Task: estimate the PBEsol result for tetragonal P42/nmc Hf0.5Zr0.5O2 with Ga substituting 12.5% of the cation sites and charge-compensating vacancies on 3.12% of the O sites (clamped to the polar phase's (001) plane at 0% biaxial strain, in its own lowest orientation, one quasi-random Hf14Zr14Ga4O62 cell) (remark: the same calculation in r2SCAN+rVV10 missed its lab check; the tetragonal cell is distorted, and is tetragonal only on average).
Answer: film energy relative to the polar orthorhombic phase (Pca2_1) film -19.7 meV per formula unit

Q: What does PBEsol + Landauer transport give for Ag at the Σ3(110) twist GB in bcc Mo (substituting for Mo, 1.19 solute atoms per nm²) (remark: the same calculation in r2SCAN missed its lab check on pure metals' clean boundaries; may not be converged)?
A: The solute-induced increase in specific grain boundary resistance is 0.078 fΩ m², the specific resistance is 0.819 fΩ m², the mean electron reflectance is 49.5 % and the area-normalized Landauer conductance is 0.6044 ×10¹⁵ S/m².

Task: estimate the HISS result for Se on O's site in monoclinic ZrO2 (P21/c) (on the O site with 4 Zr neighbours at a mean 2.21 Å, net spin 1 μB at charge +5 and 0 μB at charge +4) (remark: it has rearranged away from the named sites; one charge is never the lowest (negative U); an unsure charge correction).
Answer: ΔQ in the one-dimensional configuration coordinate diagram (+5/+4) 2.42 amu^½ Å and largest shift in atomic position between the relaxed +5 and +4 charge states 0.17 Å

Q: What does r2SCAN ΔSCF on r2SCAN+rVV10 geometries give for a surface Hf atom (bonded to 6 O, and to O of the adsorbate; 1.1 Å below the adsorbate-free surface's top heavy atom; one of 3 alike) beside intact adsorbed W(CO)6 on bare (-111) surface of monoclinic HfO2 (coverage 0.76 per nm²) (remark: its lab check passed, but had no case like this; less sure for a transition metal in a compound)?
A: The Hf 4f7/2 binding energy shift relative to the substrate peak is 0.18 eV, the Hf 4f7/2 initial-state shift vs. the substrate line is 0.15 eV and the final-state term of ΔE_B(Hf 4f7/2) relative to the substrate peak is 0.03 eV.